Computed values

orthorhombic dinickel germanide, (100) in-plane biaxial strain of -1% | GGA-PBE | mean density of states in a window of roughly ±0.4 eV centred on EF: 0.472 states/eV per atom | E_strain: 1.725 meV per atom | mean in-plane stress σ∥ (positive = tensile): -2.438 GPa
Zn6YLiP5 [#107] | DFT-LDA | volume: 17 Å3/atom
CSi3 [#156] | DFT-LDA | lowest zone-center optical phonon frequency (negative if imaginary): 135.5 cm-1
SnCuAg2 [#156], at 2.5 gigapascals | r²SCAN (remark: doubtful: the k-mesh, or the interpolation on it, may be too coarse) | mean density of states in a window of roughly ±0.2 eV centred on EF: 0.331 states/eV per atom | mean Fermi velocity ⟨vF⟩: 9.587 10⁵ m/s
Cr11Tb3C4 [#65] | GGA-PBE | ΔHf: 0.1 eV atom⁻¹
ZnCoCs6Cl10 [#121] | GGA-PBEsol | largest atomic spin magnetic moment: 2.380 μB
GaInSeTe [#160], (0001) in-plane biaxial strain of -3% | r2SCAN+D3(BJ) | calculated VBM–CBM gap: 0.4 eV
Nb3SnC2Ge2 [#156] | DFT-LDA | volume: 17 Å3/atom